Calculations on an O atom (bonded to 1 Ga and 3 Zn at 1.88 to 2.11 Å) in amorphous In-Ga-Zn oxide (In:Ga:Zn = 1:3:6) (defect-free, quenched sample 5) with DFT-r2SCAN (remark: such values missed their lab check; a learned potential made the glass) yield a ¹⁷O NMR quadrupolar coupling parameter C_Q of -1.85 MHz and a quadrupolar asymmetry of 0.34. With DFT-r2SCAN, we obtain for an O atom (bonded to 3 Ga; 2.70 Å from the defect) at interstitial H (charge -1; as a hydroxyl; nearest metals Ga at 2.5 Å, Ga at 2.5 Å, Ga at 2.7 Å, Ga at 2.9 Å and Zn at 2.9 Å) in amorphous In-Ga-Zn oxide (In:Ga:Zn = 1:4:1) (remark: such values missed their lab check; a learned potential made the glass; metals trap two of the electrons, and in HSE06 such forms are almost never as stable as charge +1; includes a lasting rearrangement of the glass) a ¹⁷O NMR quadrupolar coupling parameter C_Q of 4.14 MHz and a quadrupolar asymmetry of 0.53. Calculations on an O atom (bonded to 1 Ga and 3 Zn at 1.91 to 2.02 Å) in amorphous Ga-Zn-O with Ga:Zn = 1:2 (defect-free, quenched sample 4) with HSE06 on r2SCAN geometries (remark: such values missed their lab check; a learned potential made the glass; the sign means little, as η is near 1) yield a ¹⁷O NMR quadrupolar coupling parameter C_Q of -1.56 MHz. With HSE06 on r2SCAN geometries, we obtain for an O atom (bonded to 1 In and 3 Zn at 1.97 to 2.13 Å) (the lower in coupling of 2 such) in amorphous In-Zn-O with In:Zn = 1:5 (defect-free, quenched sample 6) (remark: such values missed their lab check; a learned potential made the glass) a ¹⁷O NMR quadrupolar coupling parameter C_Q of 2.22 MHz. Calculations on an O atom (neighbours Ga at 1.84 Å (which has 4 O), Zn at 1.87 Å (4 O), In at 2.19 Å (6 O); 2.65 Å from the defect) at an O vacancy (charge +2; the missing O was bonded to 2 In and 1 Zn; nearest metals In at 2.3 Å, In at 2.5 Å, Zn at 2.8 Å, Ga at 2.9 Å and Ga at 3.0 Å) in amorphous oxide with a metal composition of In:Ga:Zn = 2:1:3 with DFT-r2SCAN (remark: such values missed their lab check; a learned potential made the glass) yield a ¹⁷O NMR quadrupolar coupling parameter C_Q of 5.14 MHz and a quadrupolar asymmetry of 0.55. With HSE06 on r2SCAN geometries, we obtain for an O atom (bonded to 2 Ga and 2 Zn at 1.88 to 2.16 Å) in amorphous Ga-Zn oxide (Ga:Zn = 1:1) (defect-free, quenched sample 3) (remark: such values missed their lab check; a learned potential made the glass) a ¹⁷O NMR quadrupolar coupling parameter C_Q of 2.12 MHz. With LAK on r2SCAN geometries, we obtain for an O atom (bonded to 3 Ga; 3.03 Å from the defect) at an O vacancy with one H 3.5 Å away (charge -1; as H on metal; the missing O was bonded to 2 Ga and 1 Zn; the metals nearest to the vacant site are Ga at 1.3 Å, Ga at 1.8 Å, Zn at 2.1 Å, Ga at 3.2 Å and Ga at 3.5 Å) in amorphous Ga-Zn-O with Ga:Zn = 2:1 (remark: such values missed their lab check; a learned potential made the glass; metals trap two of the electrons) a ¹⁷O NMR quadrupolar coupling parameter C_Q of 4.08 MHz. With LAK on r2SCAN geometries, we obtain for an O atom (bonded to 4 In; 3.52 Å from the defect) at interstitial H (charge -1; as H on metal; nearest metals Zn at 1.7 Å, In at 2.2 Å, In at 2.4 Å, Zn at 3.1 Å and In at 3.1 Å) in amorphous In-Zn-O with In:Zn = 5:1 (remark: such values missed their lab check; a learned potential made the glass; usually not the lowest form at this charge; includes a lasting rearrangement of the glass) a ¹⁷O NMR quadrupolar coupling parameter C_Q of -2.16 MHz.